First-principles data

Zr2VTiSi4 (Pm) | DFT (PBEsol) | DOS within ~0.2 eV of E_F 0.520 states/eV per atom | G_VRH 96.04 GPa | Young's modulus (Voigt–Reuss–Hill average) 239.2 GPa | Hill-averaged Poisson ratio 0.246 | longitudinal sound velocity v_l (polycrystalline) 7.366 km/s | polycrystalline transverse sound velocity 4.278 km/s